{"formula": "(001)Si/SiO2 structure (model no. 2)", "case": "O atom (bonded to 2 Si at 1.62 to 1.64 Å with an angle of 137°; 2.7 Å from the defect's centre; 0.6 Å into the amorphous SiO2 from the interface) at interstitial H (charge +1; 1.9 Å into the Si from the interface) in a stack", "xc": "HSE06 ΔSCF", "remark": "atoms' shifts narrowly missed their lab check; one small model of the interface", "core-level O 1s binding-energy shift (relative to the mean line inside the amorphous SiO2 without the defect) [eV]": 0.06}
{"formula": "single Cu adatom on Si(100)-(2×1), with one NH2 and one H on each dimer, and every NH2 on the same side of the row", "case": "not reacted with the substrate", "xc": "DFT (PBEsol)", "remark": "the same calculation in r2SCAN+rVV10 missed its lab check; an atom lies within the surface", "binding energy against the free atom (positive if bound) [eV]": 2.61}
{"formula": "reaction CoCp(CO)2* + H* → Co(CO)2* + CpH* on Al/Co-terminated CoAl(110)", "xc": "harmonic transition-state theory on optB88-vdW//rev-vdW-DF2", "remark": "the same calculation in rev-vdW-DF2 missed its lab check on barriers; the program warned about an electronic state; only an estimate, as no saddle converged", "log10 of the forward rate constant in s⁻¹ (200 °C, per site at unit coverages)": 0.2, "log10 of the forward rate constant in s⁻¹ (300 °C, per site at unit coverages)": 2.8, "log10 of the forward rate constant in s⁻¹ (400 °C, per site at unit coverages)": 4.6}
{"formula": "crystalline germanium (Fd-3m) doped to 1.4×10²¹ cm⁻³ with substitutional silicon (3.12 atomic percent)", "case": "periodically repeated neutral dopants, lattice constants fixed at the undoped r2SCAN values, no SOC, L-point conduction band edge", "xc": "LAK on r²SCAN geometries", "remark": "not checked against measurements", "band velocity relative to the undoped band's (corrected for the array's band folding, conduction band, at the level that one electron per dopant would reach)": 0.99, "spectral weight kept by the unfolded band (conduction band, at the level that one electron per dopant would reach) [%]": 99, "share of the band on Si (conduction band, at the level that one electron per dopant would reach) [%]": 2.5, "share of the band on the replaced atom before doping (conduction band, at the level that one electron per dopant would reach) [%]": 3.1}
{"formula": "ZnInGaO4", "sg": "R3m", "case": "zirconium-on-gallium substitution (Zr_Ga), ordered approximant, net defect charge +1 e, 1×10²⁶ defects/m³, e-ph scattering omitted", "xc": "HSE06 (partly with r²SCAN force constants) + T-matrix and Boltzmann transport", "remark": "the same calculation in r2SCAN missed its lab check on dopants that give free carriers; the real, disordered material conducts heat much less well", "mean phonon-defect scattering rate from the mass change alone (0.5 THz) [ns⁻¹]": 0.00051, "mean phonon-defect scattering rate from the mass change alone (1 THz) [ns⁻¹]": 0.0081, "mean phonon-defect scattering rate from the mass change alone (1.5 THz) [ns⁻¹]": 0.044, "mean phonon-defect scattering rate from the mass change alone (2 THz) [ns⁻¹]": 0.14, "mean phonon-defect scattering rate from the mass change alone (3 THz) [ns⁻¹]": 0.26, "mean phonon-defect scattering rate from the mass change alone (4 THz) [ns⁻¹]": 3.2}
{"formula": "free-standing 2H-MoSe2 monolayer with Cr at the Se site", "xc": "rev-vdW-DF2", "remark": "a lower bound, as the guest's own compounds aren't counted; not checked against measurements", "formation energy when neutral (Mo-rich, with Cr from bcc Cr) [eV]": 3.16, "formation energy when neutral (Se-rich, with Cr from bcc Cr) [eV]": 4.08}
{"formula": "an isolated pair of neutral N and Ge atoms", "case": "lowest electronic state found, relative to the separate atoms", "xc": "scalar-relativistic LDA", "remark": "not checked against measurements", "interaction energy (0.9 Å apart) [eV]": 51.68, "interaction energy (1 Å apart) [eV]": 28.63, "interaction energy (1.1 Å apart) [eV]": 14.04, "interaction energy (1.2 Å apart) [eV]": 5.090, "interaction energy (1.3 Å apart) [eV]": -0.185, "interaction energy (1.4 Å apart) [eV]": -3.107}
{"formula": "cubic Sc2O3", "case": "zirconium-on-scandium substitution (Zr_Sc), most stable configuration of each charge state", "xc": "DD-r²SCAN", "remark": "not checked against measurements", "relaxation volume (charge +1, Fermi level at the valence band top) [Å³]": 1.8, "relaxation volume (charge +1, Fermi level at the conduction band bottom) [Å³]": 3.1, "slope of the formation energy with tensile biaxial strain in the (001) plane (charge +1, Fermi level at the valence band top, minimum over orientations) [meV/%]": -28, "slope of the formation energy with tensile biaxial strain in the (001) plane (charge +1, Fermi level at the valence band top, maximum over orientations) [meV/%]": -20, "slope of the formation energy with tensile strain under uniaxial stress along [110] (charge +1, Fermi level at the valence band top, minimum over orientations) [meV/%]": -11, "slope of the formation energy with tensile strain under uniaxial stress along [110] (charge +1, Fermi level at the valence band top, maximum over orientations) [meV/%]": -7}
{"formula": "a-In–Ga–Zn–O with cation ratio In:Ga:Zn = 1:1:2", "case": "O atom (of a hydroxyl; neighbours Ga at 1.93 Å (which has 4 O), Zn at 2.06 Å (4 O), Zn at 2.23 Å (5 O); H at 0.995 Å; 0.99 Å from the defect) at an O vacancy holding two H (charge +2; as one H on metal and a hydroxyl; the missing O was bonded to 1 In, 1 Ga and 2 Zn; nearest metals In at 2.0 Å, Zn at 2.2 Å, Zn at 2.4 Å, Ga at 2.6 Å and Zn at 3.5 Å)", "xc": "LAK ΔSCF on r²SCAN geometries", "remark": "a learned potential made the glass; includes a lasting rearrangement of the glass; without the cell's charged background, about 0.2 eV higher per unit of positive charge", "core-level O 1s binding-energy shift (relative to its element's mean in the defect-free film) [eV]": 1.92}
{"formula": "free-standing wz-ZnO(10-10) (bulk space group P6_3mc, thickness of 3 cation layers)", "case": "uncovered surfaces", "xc": "HSE06 on r²SCAN+rVV10 geometries", "remark": "not checked against measurements; the k-mesh can miss a band edge", "electron affinity (from the bulk band edge, mean of both faces) [eV]": 4.67}
{"formula": "free-standing rutile (P42/mnm) SnO2(101) slab with 4 cation layers", "case": "uncovered surfaces", "xc": "PBEsol on r²SCAN+rVV10 geometries", "remark": "not checked against measurements", "surface energy (mean of both faces) [J/m2]": 1.6, "energy relative to the bulk rutile (P42/mnm) phase [meV per cation]": 657.7, "magnitude of the difference between its faces' vacuum levels [eV]": 0.00}
{"formula": "gas-phase ion-pair formation e⁻ + Hf(NMe2)3(OEt) → Hf(NMe2)2(OEt)⁺ + NMe2⁻ + e⁻", "xc": "PBE0-D3(BJ)//ωB97X-D3(BJ)", "remark": "not checked against measurements", "thermochemical threshold energy at 0 K [eV]": 8.92}
{"formula": "Mo(CH2CHCHCH2)(CH2CHCCH2)* fragmentation step giving Mo(CH2CHCHCH2)* + CH2CHCCH2* on an Mo(110) slab", "xc": "rev-vdW-DF2", "remark": "the barrier may be far too high, as the path may not begin at the reactant's lowest pose", "Mo-C distance in the transition state (breaking bond) [Å]": 3.36, "magnitude of the transition state's imaginary frequency (rigid slab) [cm-1]": 379, "net Bader charge on the adsorbate in the transition state [e]": -1.46, "zero-point correction to the forward barrier [eV]": 0.02}
{"formula": "the gas-phase dissociative ionization e⁻ + YCl2(NHMe) → YCl(NHMe)⁺ + Cl + 2 e⁻", "xc": "r²SCAN-D4//ωB97X-D3(BJ)", "remark": "not checked against measurements", "thermochemical threshold energy at 0 K [eV]": 11.22}
{"formula": "interstitial B at the Σ11 (113)[1-10] symmetric tilt grain boundary in L12 Al3Sc", "case": "one solute atom per 1.11 nm²", "xc": "r2SCAN meta-GGA", "remark": "not checked against measurements", "Rice-Wang change in the work of separation per solute atom (negative if embrittling) (solute at its most stable site on either fracture surface) [eV]": 0.09, "change in the work of separation per area (solute at its most stable site on either fracture surface) [J/m²]": 0.01, "free-surface segregation energy from an interstitial site in bulk Al3Sc (negative if bound) (solute at its most stable site on either fracture surface) [eV]": -1.43}
{"formula": "gas-phase silylation Rh(acac)3 + SiH4 → Rh(SiH3)(acac)2 + Hacac", "case": "Hacac: acetylacetone (enol), acac: acetylacetonate", "xc": "PW6B95-D3(BJ)//ωB97X-D3(BJ)", "remark": "not checked against measurements; part of the path wasn't followed, so the barrier may be higher", "activation enthalpy at 298 K (from separated reactants, singlet path) [kJ/mol]": 115.0}
{"formula": "theta-Al2O3", "sg": "C2/m", "case": "oxygen vacancy (V_O), most stable configuration of each charge state", "xc": "HSE06 hybrid DFT", "remark": "its two charges lie on unlike sites or axes; not checked against measurements", "transition level above the valence band top at a hydrostatic volume change of -1.5% (+2/0) [eV]": 3.278, "transition level above the valence band top at a hydrostatic volume change of +1.5% (+2/0) [eV]": 3.349, "transition level above the valence band top at -2% biaxial strain in the (001) plane (+2/0) [eV]": 3.348, "transition level above the valence band top at +2% biaxial strain in the (001) plane (+2/0) [eV]": 3.316, "transition level above the valence band top at -1% strain under uniaxial stress along [100] (+2/0) [eV]": 3.344, "transition level above the valence band top at +1% strain under uniaxial stress along [100] (+2/0) [eV]": 3.285}
{"formula": "initially bare InP(110), after adsorbing 5.4 F per nm²", "case": "reaction 1/2 F2(g) → F(surface), 1.47 nm² cell", "xc": "rev-vdW-DF2//r²SCAN+rVV10", "remark": "r2SCAN+rVV10 missed its lab check on metals; a rebuilt layer, which a real surface needn't reach", "mean reaction energy (from zero up to this coverage) [eV]": -3.29, "mean reaction energy (from 4.1 per nm² up to this coverage) [eV]": -3.32}
{"formula": "a-In–Ga–Zn–O with cation ratio In:Ga:Zn = 1:1:4", "case": "Zn atom (bonded to 4 O at 1.87 to 2.13 Å) (the higher in coupling of 2 such), defect-free, melt-quenched sample 2", "xc": "HSE06 on r²SCAN geometries", "remark": "such values missed their lab check; a learned potential made the glass; the sign means little, as η is near 1", "quadrupole coupling C_Q of ⁶⁷Zn [MHz]": -29.8}
{"formula": "amorphous Si3N4 with 4.3 NH2 and 4.3 NH per nm², carrying the product of Mo(CO)6 → Mo(CO)5* + CO", "case": "reaction Mo(CO)5* + H2 → Mo(CO)5(H2) (which leaves the surface), 1.16 nm² surface unit cell, gas-phase pressure of 10 Pa", "xc": "transition-state theory on r²SCAN+rVV10", "remark": "not checked against measurements; its edge-sharing tetrahedra may be unusually reactive; one patch of a glass that a learned potential made; the slab has a lower form", "log10 of the net rate per site in s⁻¹, ignoring competing reactions (150 °C)": -7.5, "log10 of the net rate per site in s⁻¹, ignoring competing reactions (250 °C)": -5.4, "log10 of the net rate per site in s⁻¹, ignoring competing reactions (350 °C)": -3.9, "log10 of the net rate per site in s⁻¹, ignoring competing reactions (450 °C)": -2.8}
{"formula": "bare Ru(0001)", "case": "bis(ethylcyclopentadienyl)ruthenium adsorbed on a full inhibitor layer of trimethylamine (bound by NMe3 → C3H8N* + ½ H2; 3.2 per nm²), 1.57 nm² cell", "xc": "transition-state theory on optB88-vdW//r²SCAN+rVV10", "remark": "not checked against measurements; with estimated vibrations", "Arrhenius activation energy of molecular desorption (250 °C) [eV]": 0.83, "log10 of the rate constant of molecular desorption in s⁻¹ (150 °C)": 8.3, "log10 of the rate constant of molecular desorption in s⁻¹ (250 °C)": 10.2, "log10 of the rate constant of molecular desorption in s⁻¹ (350 °C)": 11.5}
{"formula": "w-AlN", "case": "lithium-on-aluminum substitution (Li_Al), neutral charge state, spin moment 2 μB, defect density 1×10²⁰ cm⁻³", "xc": "r²SCAN + T-matrix and Boltzmann transport", "remark": "this method missed its lab check; leaves out scattering by the defect's spin or reorientation; the change in the bonds probably reaches beyond the atoms calculated; rough, as its electronic state depends on the k-points", "mean phonon-defect scattering rate from the force-constant change alone (2 THz) [ns⁻¹]": 1.5, "mean phonon-defect scattering rate from the force-constant change alone (3 THz) [ns⁻¹]": 8.7, "mean phonon-defect scattering rate from the force-constant change alone (4 THz) [ns⁻¹]": 83, "mean phonon-defect scattering rate from the force-constant change alone (6 THz) [ns⁻¹]": 190, "mean phonon-defect scattering rate from the force-constant change alone (8 THz) [ns⁻¹]": 170, "mean phonon-defect scattering rate from the force-constant change alone (12 THz) [ns⁻¹]": 140}
{"formula": "methylated amorphous SiO2 with 2.8 × 10¹⁴ Si-CH3/cm² and 1.4 × 10¹⁴ OH/cm² (SiOCH model)", "case": "trichloro(cyclopentadienyl)hafnium adsorbed, surface cell area 1.45 nm²", "xc": "transition-state theory on rev-vdW-DF2//r²SCAN+rVV10", "remark": "not checked against measurements; one patch of a glass that a learned potential made; the slab may have a lower form", "log10 of the rate constant of molecular desorption in s⁻¹ (150 °C)": 12.6}
{"formula": "zinc-blende GeSi", "sg": "F-43m", "case": "lanthanum-on-germanium substitution (La_Ge)", "xc": "r²SCAN with HSE06 band edges", "remark": "not converged with the cell's size; less sure for a partly filled d or f shell; a charge may not be stable; this method missed its lab check", "transition level above valence band (+1/0) [eV]": 0.31, "transition level below conduction band (+1/0) [eV]": 0.78, "transition level above valence band (0/-1) [eV]": 0.48, "transition level below conduction band (0/-1) [eV]": 0.62}